Calculated properties

- gallium zinc oxide (amorphous, 5 Ga per 1 Zn), Ga atom (neighbours O at 1.86, 1.90, 1.99, 2.11, 2.22 and 2.22 Å; nearest metal Ga at 2.89 Å; 5.14 Å from the defect) at an O vacancy holding one H (charge 0; as H on metal; the missing O was bonded to 3 Ga; nearest metals Ga at 2.0 Å, Ga at 2.0 Å, Ga at 2.1 Å, Ga at 3.2 Å and Ga at 3.4 Å): LAK on r2SCAN geometries (remark: not checked against measurements; a learned potential made the glass; it may ionize in a larger cell; the isotropic part lacks core polarization; this form is never the stable one in HSE06) isotropic ⁶⁹Ga hyperfine coupling 177 MHz, principal ⁶⁹Ga hyperfine value (smallest in size) 173 MHz, principal ⁶⁹Ga hyperfine value (middle in size) 173 MHz, principal ⁶⁹Ga hyperfine value (largest in size) 184 MHz
- gallium zinc oxide (amorphous, 1 Ga per 2 Zn), Ga atom (neighbours O at 1.86, 1.88, 1.89, 2.01 and 2.04 Å; nearest metal Ga at 2.84 Å; 4.55 Å from the defect) at an O vacancy (charge +1; the missing O was bonded to 1 Ga and 2 Zn; nearest metals Ga at 1.6 Å, Zn at 1.9 Å, Zn at 2.1 Å, Ga at 2.9 Å and Zn at 3.4 Å): HSE06 on r2SCAN geometries (remark: not checked against measurements; a learned potential made the glass; this method's Ga and In couplings were 30 to 70% too small in two measured radicals; the isotropic part lacks core polarization; this form is never the stable one in HSE06) isotropic ⁶⁹Ga hyperfine coupling 64.5 MHz, principal ⁶⁹Ga hyperfine value (smallest in size) 60.7 MHz, principal ⁶⁹Ga hyperfine value (middle in size) 60.9 MHz, principal ⁶⁹Ga hyperfine value (largest in size) 72.0 MHz
- amorphous InGaZnO4 quenched at 3 K/ps, Ga atom (neighbours O at 1.80 and 1.85 Å; H at 1.68 Å; nearest metal Zn at 2.77 Å; 1.66 Å from the defect) with the most spin in its sphere at an O vacancy holding one H (charge 0; as H on metal; the missing O was bonded to 2 In and 1 Ga; nearest metals Ga at 1.7 Å, In at 2.0 Å, In at 2.4 Å, Ga at 3.3 Å and Zn at 3.4 Å): r2SCAN (remark: not checked against measurements; a learned potential made the glass; it may ionize in a larger cell; this method's Ga and In couplings were 30 to 70% too small in two measured radicals; the isotropic part lacks core polarization; this form is never the stable one in HSE06) isotropic ⁶⁹Ga hyperfine coupling 1995 MHz, principal ⁶⁹Ga hyperfine value (smallest in size) 1924 MHz, principal ⁶⁹Ga hyperfine value (middle in size) 1929 MHz, principal ⁶⁹Ga hyperfine value (largest in size) 2133 MHz
- amorphous In-Ga-Zn oxide (In:Ga:Zn = 1:3:2), Ga atom (neighbours O at 1.82, 1.85, 1.85 and 1.92 Å; nearest metal In at 3.01 Å; 4.56 Å from the defect) at an O vacancy with one H 2.4 Å away (charge 0; as H on metal; the missing O was bonded to 2 In, 1 Ga and 1 Zn; the metals nearest to the vacant site are In at 2.0 Å, In at 2.1 Å, Ga at 2.2 Å, Zn at 2.5 Å and Zn at 3.6 Å): HSE06 on r2SCAN geometries (remark: not checked against measurements; a learned potential made the glass; this method's Ga and In couplings were 30 to 70% too small in two measured radicals; the isotropic part lacks core polarization; this form is never the stable one in HSE06) isotropic ⁶⁹Ga hyperfine coupling 119 MHz, principal ⁶⁹Ga hyperfine value (smallest in size) 113 MHz, principal ⁶⁹Ga hyperfine value (middle in size) 113 MHz, principal ⁶⁹Ga hyperfine value (largest in size) 131 MHz
- amorphous mixed oxide of indium, gallium and zinc in the atomic proportions 1:4:1, Ga atom (neighbours O at 1.87, 1.89, 1.98 and 2.30 Å; nearest metal Ga at 3.13 Å; 1.72 Å from the defect) with the most spin in its sphere at an O vacancy (charge +1; the missing O was bonded to 2 Ga and 1 Zn; nearest metals Ga at 1.7 Å, Ga at 2.5 Å, Zn at 2.6 Å, Ga at 2.9 Å and Ga at 3.5 Å): HSE06 on r2SCAN geometries (remark: not checked against measurements; a learned potential made the glass; it may ionize in a larger cell; this method's Ga and In couplings were 30 to 70% too small in two measured radicals; the isotropic part lacks core polarization; this form is never the stable one in HSE06) isotropic ⁶⁹Ga hyperfine coupling 3511 MHz, principal ⁶⁹Ga hyperfine value (smallest in size) 3446 MHz, principal ⁶⁹Ga hyperfine value (middle in size) 3447 MHz, principal ⁶⁹Ga hyperfine value (largest in size) 3638 MHz
- amorphous mixed oxide of indium, gallium and zinc in the atomic proportions 1:2:1, Ga atom (neighbours O at 1.85, 1.88 and 1.93 Å; nearest metal Ga at 3.09 Å; 1.75 Å from the defect) with the most spin in its sphere at an O vacancy holding one H (charge 0; as H on metal; the missing O was bonded to 1 In, 2 Ga and 1 Zn; nearest metals Ga at 1.8 Å, In at 1.9 Å, Zn at 2.6 Å, Ga at 2.6 Å and In at 3.6 Å): r2SCAN (remark: not checked against measurements; a learned potential made the glass; this method's Ga and In couplings were 30 to 70% too small in two measured radicals; the isotropic part lacks core polarization; this form is never the stable one in HSE06) isotropic ⁶⁹Ga hyperfine coupling 1695 MHz, principal ⁶⁹Ga hyperfine value (smallest in size) 1637 MHz, principal ⁶⁹Ga hyperfine value (middle in size) 1640 MHz, principal ⁶⁹Ga hyperfine value (largest in size) 1809 MHz
- amorphous In-Ga oxide (In:Ga = 2:1), metal with the most spin at an O vacancy (charge +1): HSE06 on r2SCAN geometries (remark: not checked against measurements; a learned potential made the glass; this method's Ga and In couplings were 30 to 70% too small in two measured radicals; the isotropic part lacks core polarization; such forms are almost never the stable ones; most sites may ionize in a larger cell; some sites ionize in HSE06) isotropic ⁶⁹Ga hyperfine coupling (mean over 7 sites where that is Ga) 1727 MHz, isotropic ⁶⁹Ga hyperfine coupling (lowest of 7 sites where that is Ga) 1134 MHz, isotropic ⁶⁹Ga hyperfine coupling (highest of 7 sites where that is Ga) 2607 MHz, scatter (1σ) of the isotropic ⁶⁹Ga hyperfine coupling (over 7 sites where that is Ga) 540 MHz
- indium gallium oxide (amorphous, 1 In per 2 Ga), Ga atom (neighbours O at 1.81, 1.88 and 2.11 Å; H at 1.63 Å; nearest metal Ga at 2.63 Å; 1.62 Å from the defect) at an O vacancy holding one H (charge 0; as H on metal; the missing O was bonded to 3 Ga; nearest metals Ga at 1.6 Å, Ga at 1.9 Å, Ga at 2.3 Å, In at 3.3 Å and In at 3.7 Å): HSE06 on r2SCAN geometries (remark: not checked against measurements; a learned potential made the glass; it may ionize in a larger cell; this method's Ga and In couplings were 30 to 70% too small in two measured radicals; the isotropic part lacks core polarization; this form is never the stable one in HSE06) isotropic ⁶⁹Ga hyperfine coupling 266 MHz, principal ⁶⁹Ga hyperfine value (smallest in size) 229 MHz, principal ⁶⁹Ga hyperfine value (middle in size) 233 MHz, principal ⁶⁹Ga hyperfine value (largest in size) 336 MHz
- gallium zinc oxide (amorphous, 2 Ga per 1 Zn), Ga atom (neighbours O at 1.86, 1.87 and 1.87 Å; nearest metal Ga at 2.75 Å; 1.97 Å from the defect) with the most spin in its sphere at an O vacancy holding one H (charge 0; as H on metal; the missing O was bonded to 3 Ga; nearest metals Ga at 1.7 Å, Ga at 2.0 Å, Ga at 2.0 Å, Zn at 3.5 Å and Ga at 3.5 Å): r2SCAN (remark: not checked against measurements; a learned potential made the glass; this method's Ga and In couplings were 30 to 70% too small in two measured radicals; the isotropic part lacks core polarization; this form is never the stable one in HSE06) isotropic ⁶⁹Ga hyperfine coupling 2185 MHz, principal ⁶⁹Ga hyperfine value (smallest in size) 2122 MHz, principal ⁶⁹Ga hyperfine value (middle in size) 2125 MHz, principal ⁶⁹Ga hyperfine value (largest in size) 2307 MHz
- amorphous mixed oxide of indium, gallium and zinc in the atomic proportions 2:3:1, Ga atom (neighbours O at 1.86, 1.86 and 1.88 Å; nearest metal Ga at 2.82 Å; 1.63 Å from the defect) with the most spin in its sphere at an O vacancy with one H 2.3 Å away (charge 0; as H on metal; the missing O was bonded to 2 Ga and 1 Zn; the metals nearest to the vacant site are Ga at 1.6 Å, Zn at 2.6 Å, Ga at 2.9 Å, Zn at 3.4 Å and Ga at 3.4 Å): LAK on r2SCAN geometries (remark: not checked against measurements; a learned potential made the glass; the isotropic part lacks core polarization; this form is never the stable one in HSE06) isotropic ⁶⁹Ga hyperfine coupling 3523 MHz, principal ⁶⁹Ga hyperfine value (smallest in size) 3438 MHz, principal ⁶⁹Ga hyperfine value (middle in size) 3441 MHz, principal ⁶⁹Ga hyperfine value (largest in size) 3691 MHz